Within r2SCAN+rVV10, polar orthorhombic (Pca21) HfO2 with Sr on 3.12% of the cation sites and compensating vacancies on 1.56% of the O sites (stress-free, one quasi-random Hf31SrO63 cell, uniform polarization reversal with oxygen crossing the cation planes, through Pbcm) is found to have a V/N_cation at the transition state of 32.62 Å³ and a theoretical bandgap energy (at the transition state) of 3.91 eV. Within r2SCAN+rVV10, a single Ru adatom on bare MgO(100) is found to have a d_min(adatom–O) at the lowest-energy adsorption site of 1.95 Å, an adsorption height at the most stable site, measured from the clean surface's topmost atom of 1.99 Å, a q_Bader at the most stable adsorption site of -0.23 e and an absolute Hirshfeld spin moment of the adatom at its most stable site of 1.90 μB. MoO3* on Mo(110) was studied in RPBE//rev-vdW-DF2 (remark: the same calculation in rev-vdW-DF2 missed its lab check on binding energies; some starts fell apart, so it may be short-lived), where its adsorption free energy in the harmonic approximation at 200 °C and 10 Pa equals -3.11 eV, its adsorption free energy in the harmonic approximation at 300 °C and 10 Pa equals -2.83 eV and its adsorption free energy in the harmonic approximation at 400 °C and 10 Pa equals -2.55 eV. The reaction O-Hf(NEtMe)3* + H2 → O-HfH(NEtMe)2* + HNEtMe (co-reactant's ligand exchange; following O-H* + Hf(NEtMe)4 → O-Hf(NEtMe)3* + HNEtMe; the grafted Hf is bonded to one O and one OH of the surface) on hydroxylated α-cristobalite SiO2(101) with 4.9 single silanols per nm² (surface supercell of 1.63 nm²) was studied in transition-state theory on HSE06-D3(BJ)//r2SCAN+rVV10 (remark: r2SCAN+rVV10 missed its lab check on barriers; a lower path may exist; the products lie above the transition state), where its log10 r (r in s⁻¹ per free site), from the gas phase at 1 Torr and 100 °C equals -10.3, its log10 r (r in s⁻¹ per free site), from the gas phase at 1 Torr and 200 °C equals -7.3, its log10 r (r in s⁻¹ per free site), from the gas phase at 1 Torr and 300 °C equals -5.5 and its log10 r (r in s⁻¹ per free site), from the gas phase at 1 Torr and 400 °C equals -4.1. AlN (wurtzite), Li content 8.33% and Si content 16.7% of cation sites (unstressed, disorder represented by a single Al36Si8Li4N48 quasirandom cell) was studied in PBEsol (remark: the same calculation in r2SCAN+rVV10 missed its lab check), where its thickness-mode electromechanical coupling coefficient kt² equals 6.8 %. monoclinic (P21/c) HfO2 with Y on 12.5% of the cation sites, Si on 6.25% of the cation sites and compensating vacancies on 3.12% of the O sites (stress-free, one quasi-random Hf26Y4Si2O62 cell) was studied in r2SCAN, where its ⟨ε^S⟩, static relative permittivity equals 16.7, its lowest principal static dielectric constant at constant strain equals 14.7, its intermediate principal low-frequency dielectric constant at constant strain, ionic plus electronic equals 17.1 and its largest principal static εr at constant strain equals 18.3. Within binary-encounter-Bethe (BEB) theory on Hartree-Fock orbitals with an ωB97M-V threshold, gaseous Pt(OAc) (name: (acetato)platinum) (remark: not checked against measurements; its ionization threshold is unsure; Hartree-Fock's electronic state may differ from DFT's) is found to have an ionization rate constant Kiz for Maxwellian electrons at Te = 2 eV of 3.2e-16 m³/s, an ionization rate constant Kiz for Maxwellian electrons at Te = 3 eV of 2.6e-15 m³/s, an ionization rate constant Kiz for Maxwellian electrons at Te = 5 eV of 1.7e-14 m³/s and an ionization rate constant Kiz for Maxwellian electrons at Te = 10 eV of 8.8e-14 m³/s. An O atom (bonded to 2 Ga and 1 Zn; 3.01 Å from the defect) at an O vacancy holding one H (charge +1; as H on metal; the missing O was bonded to 2 Ga and 1 Zn; nearest metals Ga at 1.7 Å, Ga at 1.9 Å, Zn at 2.3 Å, Ga at 3.6 Å and In at 3.8 Å) in amorphous InGaZnO4 of low density (4.75 g/cm³) was studied in r2SCAN (remark: such values missed their lab check; a learned potential made the glass), where its NQCC C_Q for ¹⁷O equals 4.46 MHz and its asymmetry parameter of the nuclear quadrupole interaction equals 0.67. F occupying the oxygen site in amorphous 2:1:2 In-Ga-Zn oxide (O position with first-shell Ga at 1.82, 1.85 Å and Zn at 1.98 Å in the undefected host, EF at the CB minimum, (1/2)F2 and (1/2)O2 as energy references) was studied in DD-PBE0 (remark: a learned potential made the glass; not checked against measurements; one site in one model; includes a lasting rearrangement of the glass), where its E_f (q = -1) equals 0.60 eV. Within rev-vdW-DF2, an adlayer of atomic H on Si-terminated hexagonal MoSi2(10-11) (1.07 nm² cell) (remark: not checked against measurements) is found to have an adsorbate formation energy averaged over the layer, 16.9 nm⁻², with the chemical potential set by H2(g) of -0.21 eV and an adsorbate formation energy averaged over the layer, 20.6 nm⁻², with the chemical potential set by H2(g) of -0.11 eV. Within ωB97M-V//r2SCAN+rVV10, GaMe3 adsorbed on amorphous HfO2 with 6.7 F per nm² (non-dissociative adsorption, θ = 0.84 nm⁻²) (remark: not checked against measurements; one small patch, and a learned potential made the glass; the surface is metastable, as it has a lower form) is found to have an adsorbate binding energy Eb (more negative = stronger binding) of -1.27 eV. monoclinic P21/c Hf0.5Zr0.5O2 with 12.5% cation-site Gd doping and 3.12% of O sites vacant for charge compensation (unstressed, disorder represented by a single Hf14Zr14Gd4O62 quasirandom cell) was studied in HSE06 on r2SCAN+rVV10 geometries (remark: not checked against measurements; 4f levels left out), where its theoretical bandgap energy (counting any defect levels) equals 5.19 eV. An O atom (bonded to 2 In and 1 Ga; 3.58 Å from the defect) at an O vacancy holding one H (charge +1; as H on metal; the missing O was bonded to 2 In and 1 Ga; nearest metals In at 2.1 Å, In at 2.1 Å, Ga at 2.8 Å, Zn at 3.7 Å and Ga at 3.9 Å) in amorphous In-Ga-Zn-O (In:Ga:Zn = 2:1:1) was studied in r2SCAN (remark: such values missed their lab check; a learned potential made the glass; includes a lasting rearrangement of the glass), where its NQCC C_Q for ¹⁷O equals 5.60 MHz and its asymmetry parameter of the nuclear quadrupole interaction equals 0.42. Within transition-state theory on HSE06-D3(BJ)//r2SCAN+rVV10, the etch step (*Si)2(*SiH)Si(OH) + H2O(g) + H2O(g) → (*Si)(*SiH)Si(OH)2 + *SiH + H2O(g) (H2O breaking the Si-Si back bond, with a second H2O as the proton's relay) on Si(100)-(2×1) slab fully H-capped at the dimers, one H per dimer atom (cell area 1.18 nm²) (remark: r2SCAN+rVV10 missed its lab check on barriers) is found to have a log10(k/s⁻¹) from the adsorbed state at 25 °C of -16.7, a log10(k/s⁻¹) from the adsorbed state at 250 °C of -5.1 and a log10(k/s⁻¹) from the adsorbed state at 600 °C of 1.1. the reaction CH3N(CH2)CHCHN(CH2)CH2* → CH3N(CH)CHCHN(CH2)CH2* + H* on Ni-terminated δ-Ni2Si(100) (axes b < a < c) was studied in r2SCAN+rVV10//rev-vdW-DF2 (remark: the same calculation in rev-vdW-DF2 missed its lab check), where its activation energy (Ea) relative to the adsorbed reactant state equals 0.86 eV. Within PBEsol, the band of the symmetric N-H stretch of hydrogen-bonded NH2 bonded to Al (one mode per cell) at the reacting site after the step N-H* + Hf(NMe2)4 → N-Hf(NMe2)3* + HNMe2 on AlN(10-10) with NH2 and H coadsorbed one per site on all first-layer Al and N atoms respectively (simulation cell of 0.9 nm²) (remark: the product may have lower forms) is found to have a harmonic vibrational wavenumber ν̃ of 3292 cm⁻¹.